Computed values

Q: What does r2SCAN+rVV10 give for a Pca2_1 ZrO2 (111) slab in vacuum (5 cation layers) (polar axis c, 1×2 cell, with 1 × (O²⁻ added on the positive face and O²⁻ taken off on the negative face) per 92 Å² cell) (remark: not checked against measurements)?
A: The mean bond length in cation layer 1 (counted from the polarization's positive face) is 2.109 Å, the mean bond length in cation layer 2 (counted from the polarization's positive face) is 2.151 Å, the mean bond length in cation layer 3 (counted from the polarization's positive face) is 2.149 Å, the mean bond length in cation layer 4 (counted from the polarization's positive face) is 2.146 Å and the mean bond length in cation layer 5 (counted from the polarization's positive face) is 2.117 Å.

Task: estimate the r2SCAN+rVV10 result for a free-standing (-111) film of 5 cation layers cut from monoclinic (P21/c) HfO2 (with 1 HF taken up on each face per 44 Å² cell) (remark: not checked against measurements; sensitive to the arrangement of H).
Answer: mean bond length in cation layer 1 (counted from the face with the higher vacuum level) 2.115 Å, mean bond length in cation layer 2 (counted from the face with the higher vacuum level) 2.124 Å, mean bond length in cation layer 3 (counted from the face with the higher vacuum level) 2.123 Å, mean bond length in cation layer 4 (counted from the face with the higher vacuum level) 2.126 Å and mean bond length in cation layer 5 (counted from the face with the higher vacuum level) 2.119 Å

Q: What does r2SCAN+rVV10 give for a free-standing (110) film of 6 cation layers cut from tetragonal (P42/nmc) Hf0.5Zr0.5O2 (indexed on a 3.6 × 3.6 × 5.2 Å cell, Hf and Zr in alternate planes, at +1.5% biaxial strain, bare, held to its symmetry) (remark: not checked against measurements; keeps its phase only while its symmetry is held)?
A: The mean bond length in cation layer 1 (counted from the surface, mean of both faces) is 2.090 Å, the mean bond length in cation layer 2 (counted from the surface, mean of both faces) is 2.150 Å and the mean bond length in cation layer 3 (counted from the surface, mean of both faces) is 2.147 Å.